Calculated properties

HSE06 on r2SCAN geometries gives an In atom (with a share of the trapped electrons; neighbours O at 2.09, 2.16 and 2.33 Å; nearest metal Zn at 2.63 Å; 4.2 Å from the defect) at interstitial H (charge -1; as a hydroxyl; nearest metals Ga at 2.2 Å, Zn at 2.2 Å, Ga at 2.5 Å, Zn at 2.6 Å and In at 3.1 Å) in amorphous In-Ga-Zn oxide (In:Ga:Zn = 4:2:3) (remark: such values missed their lab check, which had only other elements; a learned potential made the glass; metals trap two of the electrons, and in HSE06 such forms are almost never as stable as charge +1; includes a lasting rearrangement of the glass) a C_Q (e²qQ/h) of ¹¹⁵In of -441 MHz and an asymmetry parameter of the nuclear quadrupole interaction of 0.46.